Simulation summary

Compound	System	Method	Remark	I_IR per cell (E ⊥ surface) [km/mol]
a-SiO2 (4.1 OH/nm²)	band of the Hf-N stretch of N bonded to two C and Hf (mixed with the N-C stretch of CH3 bonded to N; the lower in wavenumber of 2 such; one mode per cell) at the reacting site before the step O-H* + (O)2Hf(NEtMe)2* → (O)3Hf(NEtMe)* + HNEtMe (earlier: Hf(NEtMe)4 binds at O-H and loses NEtMe as HNEtMe, then the grafted group loses NEtMe as HNEtMe to another O-H), A_cell = 1.5 nm²	rev-vdW-DF2	not checked against measurements; one small patch, and a learned potential made the glass	12